Task: estimate the HSE06 on r2SCAN geometries result for an O atom (bonded to 4 In at 2.10 to 2.33 Å) in amorphous oxide of In and Zn in the atomic ratio 5:1 (melt-quench model no. 4, without defects) (remark: such values missed their lab check; a learned potential made the glass).
Answer: electric quadrupole coupling constant C_Q of the O-17 nucleus 1.79 MHz

Q: What does LAK on r2SCAN geometries give for an O atom (of a hydroxyl; neighbours Ga at 1.84 Å (which has 4 O), Ga at 1.89 Å (5 O); H at 1.027 Å; 1.03 Å from the defect) at interstitial H (charge +1; as a hydroxyl; nearest metals Ga at 2.3 Å, Ga at 2.5 Å, In at 2.8 Å, Ga at 2.8 Å and In at 3.3 Å) in amorphous oxide of In and Ga in the atomic ratio 1:5 (remark: such values missed their lab check; a learned potential made the glass; includes a lasting rearrangement of the glass)?
A: The electric quadrupole coupling constant C_Q of the O-17 nucleus is 7.94 MHz and the asymmetry η_Q of the quadrupole coupling tensor is 0.12.

Q: What does r²SCAN give for an O atom (of a hydroxyl; neighbours In at 2.21 Å (which has 6 O), In at 2.27 Å (5 O), In at 2.33 Å (5 O); H at 0.973 Å; 0.97 Å from the defect) at interstitial H (charge -1; as a hydroxyl; nearest metals In at 2.6 Å, In at 2.6 Å, In at 2.8 Å, In at 2.9 Å and In at 3.3 Å) in amorphous oxide of In and Ga in the atomic ratio 2:1 (remark: such values missed their lab check; a learned potential made the glass; metals trap two of the electrons, and in HSE06 such forms are almost never as stable as charge +1)?
A: The electric quadrupole coupling constant C_Q of the O-17 nucleus is -6.16 MHz and the asymmetry η_Q of the quadrupole coupling tensor is 0.51.

Task: estimate the LAK on r2SCAN geometries result for an O atom (bonded to 3 Zn; 3.21 Å from the defect) at interstitial H (charge -1; as H on metal; nearest metals Zn at 1.6 Å, Ga at 2.9 Å, Zn at 3.0 Å, Zn at 3.2 Å and Ga at 3.4 Å) in amorphous oxide of Ga and Zn in the atomic ratio 1:2 (remark: such values missed their lab check; a learned potential made the glass; usually not the lowest form at this charge).
Answer: electric quadrupole coupling constant C_Q of the O-17 nucleus 4.44 MHz